Computed values

Q: What does DFT-PBEsol give for NiCu4Al5 in P4/mmm?
A: The density of states within about 0.2 eV of the Fermi level is 0.230 states/eV per atom.

Q: What does DFT-HSE06 give for AgCu₆ (11-20) in R-3, no. 148 (6.8 Å film)?
A: The density of states within about 0.2 eV of the Fermi level is 0.247 states/eV per atom.

Q: What does DFT-PBEsol give for Ga₈Sn (100) in I4/mmm, no. 139 (8.7 Å film)?
A: The density of states within about 0.2 eV of the Fermi level is 0.458 states/eV per atom.